DFT results

Cs2Au6Se3S (space group Cm) by PBEsol -> density 8.081 g/cm³, mean distance to the nearest neighbour 2.603 Å, lattice constant a 15.15 Å, lattice constant b 6.138 Å, lattice constant c 10.61 Å, β of the conventional cell 134.4 °